DFT results

monoclinic zirconium(IV) oxide in P2_1/c, monoclinic, germanium-germanium pair (Ge_Zr–Ge_Zr), charge +1, spin 1/2, about Ci symmetry, nucleus: Zr with 7 O at 2.01 to 2.31 Å, 2.26 Å from the atom with the most spin, mean of 2 alike by HSE06 (remark: the isotropic part is numerically unsure by about 3 MHz; the isotropic part lacks core polarization) -> ⁹¹Zr principal hyperfine coupling constant of smallest magnitude 0.66 MHz, intermediate-magnitude principal value of the ⁹¹Zr hyperfine tensor 3.32 MHz, A(⁹¹Zr) principal value (largest in magnitude) 3.58 MHz
In vacancy in the interfacial region of pseudomorphic In0.5Ga0.5As on InP(001), interface 1, 3.7 Å into InP, 4×P coordination by HSE06 (remark: one site in one model; the defect moves or rebonds away from this site) -> total spin moment in charge state 0 1 μB, shortest distance between P atoms on opposite sides of the vacancy, charge state 0 2.26 Å, max. Hirshfeld spin per atom (In, q = 0) 0.22 μB
the gas-phase protolysis Ti(N(CH3)2)3Cp + HCOOH → Ti(N(CH3)2)2(HCOO)Cp + HN(CH3)2 by PBE0-D3(BJ)//ωB97X-D3(BJ) (remark: the same calculation in ωB97M-V missed its lab check on activation energies; a lower saddle may exist) -> singlet TS enthalpy at 298 K with respect to the isolated reactants (step 1 of 2) -56.7 kJ mol⁻¹
zinc-blende gallium monoarsenide in F-43m, cubic, nitrogen-silicon pair (N_As–Si_Ga), charge -1, Cs symmetry, local vibrational mode: the 4th highest of 5 by r2SCAN -> harmonic vibrational frequency 326 1/cm, harmonic LVM frequency (defect nitrogen as ¹⁵N instead of ¹⁴N) 326 1/cm, harmonic LVM frequency ω with ³⁰Si instead of ²⁸Si as the defect Si atom 319 1/cm
hydroxylated (-111) face of monoclinic-phase HfO2 with singly coordinated OH at 2.3 nm⁻² and bridging OH at 2.3 nm⁻², band of the rock of CH3 bonded to N (the highest in wavenumber of 3 such; one mode per cell) at the reacting site after the step O-H* + SiMe2(NMe2)2 → O-SiMe2(NMe2)* + HNMe2, supercell cross-section 1.3 nm² by r²SCAN+rVV10 (remark: the product may have lower forms) -> proportion of the band due to the named motion 74 %
theta-Al2O3 in C2/m, S on O's site next to a vacancy of O, in the lowest form on its migration path by HSE06 (remark: not checked against measurements) -> relaxation volume in charge state 0 7.9 Å^3
non-crystalline GeSe, reaction Ge-Se + HCl → Ge-Cl + H-Se of one molecule with one Ge-Se bond, single typical bond, r = 2.4 Å, nearest neighbors 2 Se + 2 Ge for the attacked Ge and 2 Ge for the leaving Se, θ(Ge–Se–Ge) = 96° by PBE0-D3(BJ) on r²SCAN+rVV10 geometries (remark: a learned potential made the glass; the attacked bond doesn't fully break) -> calculated product-state energy gap of the cell at the Gamma point 1.81 eV
TaN (tantalum(III) nitride) in P-6m2, hexagonal, beryllium diffusion by exchange with a vacancy, Ta-site species + V_Ta pair, chemical-potential range cut off by elemental precipitation or spontaneous vacancies, stability against other compounds not imposed by PBEsol on r²SCAN geometries (remark: the same calculation in r2SCAN missed its lab check; a structure wasn't relaxed in its final electronic state; diffusion in real samples may be far faster) -> activation energy of diffusion with equilibrium vacancies, Ta-rich 5.34 eV, activation energy of diffusion with equilibrium vacancies, N-rich 2.67 eV
Si40C44H60 model of a-SiC:H at 42 at% H, reaction Si-CH3 + CH3OH → Si-OCH3 + CH4 of one molecule with one Si-CH3 bond, representative site with a 1.86 Å Si–C bond, target Si bound to 4 C, leaving C bound to 3 H and 1 Si inclined at 107°, 113° and 114° to the bond, pristine site without the molecule by r²SCAN+rVV10 (remark: the glass is a bond-switching model) -> Bader charge on the attacked Si atom 2.75 e, net atomic charge of the leaving C from Bader analysis -0.76 e
dissociation of adsorbed Al(CH3)2Cl into adsorbed Al(CH3)2 and Cl on Al/Co-terminated CoAl(110) with 14.3 preadsorbed Al atoms per nm², cell cross-section 0.91 nm^2 by RPBE//rev-vdW-DF2 (remark: the clean surface's value is doubtful; further bonds break past the saddle) -> difference in gas-referenced transition-state energy between the covered and clean surfaces (covered − clean) -0.24 eV
amorphous oxide with a metal composition of In:Ga:Zn = 1:1:2, O atom (bonded to 2 In and 2 Zn; 2.78 Å from the defect) at an O vacancy holding one H (charge -1; as H on metal; the missing O was bonded to 1 In and 3 Zn; nearest metals Zn at 1.7 Å, In at 1.8 Å, Zn at 2.2 Å, Zn at 2.5 Å and Zn at 3.5 Å) by LAK on r²SCAN geometries (remark: such values missed their lab check; a learned potential made the glass; it may ionize in a larger cell; metals trap two of the electrons, and in HSE06 such forms are almost never as stable as charge +1) -> C_Q (e²qQ/h) of ¹⁷O -2.75 MHz
bare Ru(0001), C atom (bonded to 3 C) of intact adsorbed Pt(MeCp)Me3, coverage 0.99 per nm² by RPBE ΔSCF on r²SCAN+rVV10 geometries (remark: its lab check passed, but had no case like this; partly dissociated, with a bond stretched by over 18%; at best metastable, as a reacted form is lower) -> C 1s core-level binding energy relative to E_F (calibrated against one experimental peak) 284.06 eV